Simulation summary

compound	symmetry	system	functional	remark	result
LaPdSn	P31m	neutral Pd-on-Sn antisite, 27-atom cell, from the pure elements	TM	doubtful: it includes the strain energy of another functional's geometry	formation energy 1.32 eV
Ti2ZnAl3	P6_3/mmc, no. 194	-	DFT-r2SCAN	-	average DOS within approximately ±0.4 eV of the Fermi level 0.606 states/eV per atom
FePd3Cu(001) surface	Cmcm, no. 63	film 7.7 angstroms in thickness	DFT (LDA)	-	E_vac − EF 5.18 eV
Ca2YCu4Ge4	C2/m, no. 12	Hf at the Ca position, 1-in-6 replacement	WC	-	average DOS within approximately ±0.4 eV of the Fermi level 0.358 states/eV per atom
BaSnBi2(001) surface	Cmcm, no. 63	film 9.0 angstroms in thickness	DFT-r2SCAN	-	average DOS within approximately ±0.2 eV of the Fermi level 0.370 states/eV per atom
YLuCl2Br4	C2	-	HSE06+D3(BJ)	-	calculated energy band gap 5.15 eV
Ti3MoRuCo	P4mm, no. 99	Fe at the Mo position, 1-in-4 replacement	DFT-PBEsol	-	average DOS within approximately ±0.4 eV of the Fermi level 0.707 states/eV per atom
La2PdCu3Al4	C222, no. 21	Li at the Cu position (4-fold site), 1-in-9 replacement	DFT-HSE06	-	average DOS within approximately ±0.4 eV of the Fermi level 0.549 states/eV per atom
NbW4	I4/m, no. 87	-	HISS	-	V/N 16.1 Å^3/atom
In4Al4AsP5Sb2	P1	-	mTASK	doubtful	average electron effective mass 0.32 m_0
Ni3AuZn2(110) surface	P4/mmm, no. 123	film 7.9 angstroms in thickness	optPBE-vdW	-	E_vac − EF 4.99 eV
ordered Hf2.5Zr0.5C2N	P3m1, no. 156	S at the C position (site 1 of 4), 1-in-16 replacement	vdW-DF2	doubtful: it includes the strain energy of another functional's geometry	substitution energy E_sub 1.41 eV
Hf2SnS5Se	-	In at the Hf position (next to 6 S) in a sheet, 1-in-6 replacement	DFT (LDA)	doubtful	E_vac − EF 6.63 eV
In2Ga2BAs5	Cm, no. 8	-	MACE-MPA-0 (machine-learned potential)	-	arithmetic mean of the Voigt and Reuss shear moduli 27.25 GPa; isotropic Young's modulus in the Voigt–Reuss–Hill (VRH) scheme 71.24 GPa; Poisson's ratio (Hill) 0.307; empirically predicted hardness HV 4.115 GPa; polycrystalline longitudinal elastic wave velocity vl 4.316 km s⁻¹; polycrystalline shear wave velocity 2.278 km s⁻¹
WTlOBr4	C2/m	-	rev-vdW-DF2	doubtful: it relaxed to a cell whose proportions differ from the given one's by over 8%	V/N 26.2 Å^3/atom
Ni6In2SnSb	Pmm2	-	DFT-r2SCAN	-	average DOS within approximately ±0.4 eV of the Fermi level 0.584 states/eV per atom